First-principles data

monoclinic ZrO2 (P21/c), Os on Zr's site, charge +2, spin 1, about C1 symmetry, nucleus: Os with 7 O at 1.88 to 2.10 Å, part of the defect and with the most spin
functional: hybrid DFT (HSE06)
remark: transition-metal guests' couplings missed their lab check; much of the isotropic part may be the PAW potential's error; the PAW potential made test molecules' isotropic parts too large; the orbital term is left out, and may be large; the isotropic part lacks core polarization; in a test radical the isotropic part was over 25% off the all-electron value
A_iso(¹⁸⁹Os): -307 MHz

antiferrodistortive strontium titanate, Os incorporated on the Ti sublattice (Os_Ti), charge +3, spin 1/2, about C1 symmetry, nucleus: Os with 6 O at 1.82 to 1.89 Å, part of the defect and with the most spin
functional: PBEsol on HSE06 geometries
remark: transition-metal guests' couplings missed their lab check; much of the isotropic part may be the PAW potential's error; the PAW potential made test molecules' isotropic parts too large; some of the distortion may be the host's own; the orbital term is left out, and may be large; the isotropic part lacks core polarization
A_iso(¹⁸⁹Os): -197 MHz